DFT results

Crystal & Space group & Theory & Shear modulus (VRH average) [GPa] & Young's modulus (Voigt–Reuss–Hill average) [GPa] & Elastic stiffness constant C11 [GPa] & Elastic stiffness constant C12 [GPa] & Elastic stiffness constant C13 [GPa] & Elastic stiffness constant C33 [GPa] \\
\hline
Sn4CdHg3S8 & P-3m1 & PET-OMat-S (machine-learned potential) & 8.37 & 21.28 & 69.96 & 20.29 & 2.64 & 9.70 \\
intermetallic Hf₃Ru₂Ni & P4/mmm & SevenNet-0 (machine-learned potential) & 18.20 & 52.75 & 187.5 & 158.3 & 165.6 & 190.3 \\